Task: estimate the PBEsol ΔSCF on r²SCAN+rVV10 geometries result for a Zn atom (in HOZn; bonded to O, and to 2 O of the surface) of the adsorbed product of the step O-ZnMe* + H2O → O-Zn(OH)* + CH4 (earlier: ZnMe2 binds at O-H and loses Me as CH4) on hydroxylated wurtzite ZnO(0001), with 5.6 bridging OH per nm² (coverage 0.92 per nm²) (remark: not checked against measurements; the slab has an unscreened polarization field; the product may have lower forms).
Answer: core-level Zn 2p3/2 binding-energy shift (relative to Zn bonded to 2 C in gaseous ZnMe2) -3.61 eV